Task: estimate the DFT (r2SCAN) result for Tm9Fe10Ge10 (Immm).
Answer: average partial charge on thulium by Bader partitioning 1.50 e, average partial charge on iron by Bader partitioning -0.07 e and average partial charge on germanium by Bader partitioning -1.27 e

Q: What does DFT (r2SCAN) give for InSnZr4 (No. 124)?
A: The interband ε2 at 0.5 eV is 49, the interband ε2 at 0.75 eV is 32, the interband ε2 at 1 eV is 33, the interband ε2 at 1.25 eV is 22, the interband ε2 at 1.5 eV is 18 and the interband ε2 at 2 eV is 19.

Task: estimate the r²SCAN+rVV10 result for Ba3In2P4 (No. 58).
Answer: electron effective mass along c 0.18 m0, me*[100] 0.29 m0 and electron effective mass along [010] 0.59 m0

Q: What does DFT (r2SCAN) give for Na4O8PaPd3 (No. 12)?
A: The volume per atom is 13.2 A^3/atom.

Q: What does DFT (r2SCAN) give for CdGe2Yb2 (No. 127)?
A: The volume per atom is 22.5 A^3/atom.

Task: estimate the r²SCAN+U+rVV10 result for Cl8Fe2MnTl (No. 1).
Answer: Mn magnetic moment -4.39 μB

Task: estimate the hybrid DFT (HSE06) result for AgReO4 (silver perrhenate) (No. 31).
Answer: calculated smallest valence-to-conduction band separation at the same k-point 4.14 eV, calculated Eg^SOC 3.77 eV and calculated spin-orbit-corrected direct band-gap energy 4.04 eV

Task: estimate the DFT (r2SCAN) result for y-yttrium pyrosilicate.
Answer: electron effective mass 0.69 m0

Task: estimate the DFT (r2SCAN) result for FeLaY2 (No. 62).
Answer: volume per atom 28.0 A^3/atom

Q: What does DFT (r2SCAN) give for La2PdCuGe4 (Amm2)?
A: The unscreened free-carrier plasma energy ħω_p is 3.29 eV, the lowest bare plasma energy over all polarisations is 2.57 eV, the lowest volume plasmon energy Ep is 13.92 eV, the quasi-static Q_LSPR (−ε1/ε2) at 633 nm is 0.06, the solar-weighted absorptance of an optically thick sample is 42 % and the luminous transmittance T_lum for a 10 nm thin film is 27 %.

Task: estimate the DFT (r2SCAN) result for B4NbTa2W (No. 38).
Answer: Ta 5d contribution to N(EF) in states per eV per Ta atom 0.42, Nb 4d contribution to N(EF) in states per eV per Nb atom 0.44, W 5d contribution to N(EF) in states per eV per W atom 0.53 and B 2p contribution to N(EF) in states per eV per B atom 0.066

Q: What does DFT (r2SCAN) give for AuSb (No. 225)?
A: The average partial charge on gold by Bader partitioning is -0.57 e and the average partial charge on antimony by Bader partitioning is 0.57 e.